DFT results

RuV2WO10 (Pmn21), +1% biaxial strain in the (001) plane / PBE / total energy per atom referenced to zero strain: 1.265 meV atom⁻¹ / mean in-plane stress (negative in compression): 1.333 GPa
GaAlN2 (R3m), +3% isotropic strain within the (11-20) plane / PET-MAD-S 1.6 (machine-learned potential) / total energy per atom referenced to zero strain: 26.41 meV atom⁻¹ / mean in-plane stress (negative in compression): 12.48 GPa